Computed values

crystal & system & method & remark & energy change from the bare film (per O added as a peroxide, taking up O2, negative if favorable) [eV] \\
\hline
unsupported 8-cation-layer HfO2 (112) slab cleaved from the tetragonal P42/nmc phase & hkl for a 3.6 × 3.6 × 5.2 Å cell, 3 O_ads (peroxo) per 36 Å² cell per side & PBEsol on r2SCAN+rVV10 geometries & not checked against measurements; the bare film is only metastable; it may have no barrier to the lower form; only metastable & 0.196 \\